First-principles data

Task: estimate the r2SCAN meta-GGA result for CaAu [Pm-3m].
Answer: average volume per atom 23.4 Å^3/atom

Q: What does r2SCAN meta-GGA give for MoH [#225]?
A: The modulus of rigidity (G) is 147 GPa and the Young's modulus E is 372 GPa.

Q: What does r²SCAN+U give for Ti₂Zn₂Na₂O₇ [#1]?
A: The D_calc is 3.97 g/cm³ and the decomposition energy (negative if stable) is 83 meV/atom.

Q: What does r2SCAN meta-GGA give for Cs₂SiF₆ [#164]?
A: The electronic part of the relative permittivity at the r²SCAN level is 2.12.

Task: estimate the r2SCAN meta-GGA result for NbLiN₂ [#143].
Answer: formation energy -1.08 eV/atom

Task: estimate the r2SCAN meta-GGA result for Sr₂BN₅ [#12].
Answer: total magnetic moment per atom 0.00 μ_B/atom

Task: estimate the diffusion Monte Carlo on cohesion (with LDA's fixed nodes, against r²SCAN) result for Sb₂Te₂O₁₁ [#15].
Answer: diffusion Monte Carlo correction to the cohesive energy -0.21 eV/atom

Q: What does r2SCAN meta-GGA give for Pt₂Ni₃Co₃ [#166]?
A: The decomposition energy (negative if stable) is 22 meV/atom and the density of states at the Fermi level is 0.84 per eV per atom.